Computed values

[r2SCAN+U] Cr2 F6 In1 (No. 5): effective electron mass at 13° to the [10−1] direction = 2.8 m_e, electron m* (∥ b) = 9.9 m_e, effective electron mass at 10° to the [101] direction = 18 m_e
[DFT (r2SCAN)] Be1 K1 Mn1 S3 (No. 63): effective electron mass in the a direction = 0.45 m_e, electron m* (∥ b) = 14 m_e, me*[001] = 45 m_e
[r2SCAN+U+rVV10] H6 I2 Mn1 N2 (No. 12): electron effective mass in a direction tilted 4 degrees from the perpendicular to the ab plane = 0.88 m_e, electron m* (∥ b) = 2.1 m_e, me* (4° from [100]) = 3.2 m_e
[DFT (r2SCAN)] O9 P3 Y1 (No. 20): me*[001] = 0.51 m_e, effective electron mass in the a direction = 0.55 m_e, electron m* (∥ b) = 0.59 m_e
[r2SCAN+rVV10] Sr2GeP2 (P21/c): electron effective mass in a direction tilted 4 degrees from the c axis = 0.29 m_e, electron m* (∥ b) = 0.62 m_e, me* (4° from a*) = 4.0 m_e
[r2SCAN+U] Fe1 Fr2 O4 Tl1 (No. 82): in-plane electron effective mass m*ab = 0.46 m_e, me*[001] = 0.90 m_e
[r2SCAN+rVV10] wurtzite MgSe: in-plane electron effective mass m*ab = 0.23 m_e, me*[001] = 0.21 m_e
[r2SCAN+rVV10] Cs3 Sc2 Te6 Y1 (No. 12): me* (2° from [100]) = 0.51 m_e, electron m* (∥ b) = 0.52 m_e, electron effective mass in a direction tilted 2 degrees from the perpendicular to the ab plane = 0.77 m_e
[DFT (r2SCAN)] Ba1 Np2 O7 Rb2 (No. 139): in-plane electron effective mass m*ab = 4.1 m_e
[r2SCAN+rVV10] C15H16ClNO2S (P-1): effective electron mass at 28° to the [10−1] direction = 2.5 m_e, effective electron mass at 18° to the [111] direction = 3.8 m_e, effective electron mass along a direction 8° from [010] = 6.3 m_e
[DFT (r2SCAN)] As4 Cu2 Mn2 Sr3 (No. 164): in-plane electron effective mass m*ab = 0.73 m_e, me*[001] = 18 m_e
[r2SCAN+rVV10] Cl10 Nb1 P1 (No. 2): effective electron mass along a direction 3° from [010] = 1.9 m_e, electron effective mass in a direction tilted 6 degrees from the c axis = 5.3 m_e, me* (7° from a*) = 9.2 m_e
[DFT (r2SCAN)] Ag2 Ba1 S2 (No. 139): in-plane electron effective mass m*ab = 0.28 m_e, me*[001] = 0.20 m_e
[r2SCAN+rVV10] Be1 Cl1 I1 (No. 12): electron effective mass in a direction tilted 12 degrees from the perpendicular to the ab plane = 0.70 m_e, electron m* (∥ b) = 0.73 m_e, me* (12° from [100]) = 2.8 m_e
[DFT (r2SCAN)] Ag1 F2 Li1 (No. 12): electron effective mass in a direction tilted 15 degrees from the c axis = 0.58 m_e, electron m* (∥ b) = 1.8 m_e, me* (15° from a*) = 1.8 m_e
[DFT (r2SCAN)] N1 Ni1 O1 Sc1 (No. 123): in-plane electron effective mass m*ab = 1.2 m_e, me*[001] = 0.95 m_e